At the r2SCAN level, tetragonal BaIrGe (P4/nmm, no. 129) (remark: the magnetic order is undecided) shows a maximum magnetic moment on an individual atom of 0.05 μB, a μ0M of 0.05 T and an unsigned degree of spin polarisation at EF of 52 %.
At the r2SCAN+rVV10 level, a neutral missing Te atom (VTe) in rhombohedral K12Hg2BiTe5 (R-3m, no. 166) (Te-rich) shows an E_f of 3.91 eV.
According to r2SCAN+rVV10, with faces that a learned potential relaxed and DFT didn't, Ti6CoSi2 (P-62m) (face: (0 0 1)) has a 5 nm particle formation energy from slabs optimized with a machine learning potential rather than DFT of -0.275 eV atom⁻¹.
At the r2SCAN level, rhombohedral HfTi4C4N (R-3m, no. 166) shows a volume per atom of 10.5 Å³ per atom.
According to r2SCAN, triclinic BaMoO2F4 (P1, no. 1) has a magnetic moment per atom of 0.00 μB/atom.
According to r2SCAN, tetragonal Li2Ag8Pb5Mg5S20 (120) (I-4, no. 82) has a surface energy per unit area of 0.35 J/m2.
According to r2SCAN+rVV10, orthorhombic B5AsP4 (510) (C222_1, no. 20) has a surface energy per unit area of 2.18 J/m2.
At the r2SCAN+rVV10 level, tetragonal BPS4 (I-4, no. 82) shows a mass density of 2.52 g/cm³, an energy above the lowest-energy combination of other phases of -18 meV/atom and a cohesive energy (E_coh) of 4.04 eV atom⁻¹. When BPS4 (α, orthorhombic, I222) is measured, the density is 2.12 g/cm³ (calculated from measured lattice parameters, X-ray).